Calculated properties

[DFT-LDA] Sr2CaBN3 (P4/mmm), (110) surface, 13.0 Å film (remark: doubtful: it includes the strain energy of another functional's geometry): surface energy γ = 0.63 J m⁻²
[HSE06 hybrid DFT] ZrTiCu intermetallic (P4/nmm), (100)-oriented surface, film thickness 4.6 Å (remark: doubtful: it includes the strain energy of another functional's geometry): surface energy γ = 2.06 J m⁻²
[r2SCAN meta-GGA] CoAu3Al6 intermetallic (P3m1), (11-20)-oriented surface, film thickness 6.3 Å: surface energy γ = 1.23 J m⁻²
[DFT (PBEsol)] Cs1 H1 Se1(11-20) surface (R3m), film thickness 8.4 Å: surface energy γ = 0.16 J m⁻²
[DFT-LDA] BeZnS2 (beryllium zinc sulfide) (Pna21), (100)-oriented surface, film thickness 15.5 Å (remark: doubtful: it includes the strain energy of another functional's geometry): surface energy γ = 0.66 J m⁻²
[PET-OMat-S (machine-learned potential)] Ni2AuIn intermetallic (P6mm), (10-10)-oriented surface, film thickness 5.8 Å: surface energy γ = 1.13 J m⁻²
[r2SCAN meta-GGA] Hf5AlPb2 intermetallic (I4/mcm), (101)-oriented surface, film thickness 9.8 Å: surface energy γ = 1.63 J m⁻²
[DFT (PBEsol)] As1 La4 Te3(10-10) surface (R-3m), film thickness 5.1 Å: surface energy γ = 0.80 J m⁻²